First-principles data

crystal  symmetry  system  experimental value  theory  result
Be2TeSe  P-4m2  temperature: 300  -  r2SCAN+rVV10  r2SCAN BTE lattice thermal conductivity along c at 300 K 41.29 W/m·K
GaAlO3  P63/mmc  temperature: 300, grain: 20  -  r2SCAN  r2SCAN BTE lattice thermal conductivity along c at 300 K 11.97 W/m·K
CoBO3  R-3c  temperature: 300  -  r2SCAN  r2SCAN BTE lattice thermal conductivity along c at 300 K 64.60 W/m·K
triclinic CdGa3SnP5  P1, #1  temperature: 300  -  r2SCAN+rVV10  r2SCAN BTE lattice thermal conductivity along c at 300 K 24.20 W/m·K
hexagonal Ga3AlN4  P6_3mc, #186  temperature: 300  -  r2SCAN  r2SCAN BTE lattice thermal conductivity along c at 300 K 142.89 W/m·K
cubic Rb4Ga4Ge19  P-43n, #218  temperature: 300  -  r2SCAN  r2SCAN BTE lattice thermal conductivity along c at 300 K 4.28 W/m·K
KMg3GeAs  P4/nmm  temperature: 300  -  r2SCAN  r2SCAN BTE lattice thermal conductivity along c at 300 K 1.52 W/m·K
KTlBaZn2Si2Te8  P222  temperature: 300  -  r2SCAN  r2SCAN BTE lattice thermal conductivity along c at 300 K 0.61 W/m·K
theta-Al2O3  C2/m, #12  temperature: 300  Al2O3 (sapphire, R-3c): thermal conductivity 0.4 W/(cm K) (single crystal, along c, 300 K)  r2SCAN  r2SCAN BTE lattice thermal conductivity along c at 300 K 35.00 W/m·K
InGa3As4  I-42m  temperature: 300  -  r2SCAN+rVV10  r2SCAN BTE lattice thermal conductivity along c at 300 K 20.94 W/m·K; relative increase in κ_ph at T = 300 K with all elements monoisotopic (r²SCAN including dispersion forces) 0.8 %
orthorhombic ThSnNSeI  Pmmn, #59  temperature: 300  -  r2SCAN+rVV10  r2SCAN BTE lattice thermal conductivity along c at 300 K 0.28 W/m·K
tetragonal Cu2MgGeTe4  I-42m, #121  temperature: 300  -  r2SCAN  r2SCAN BTE lattice thermal conductivity along c at 300 K 5.53 W/m·K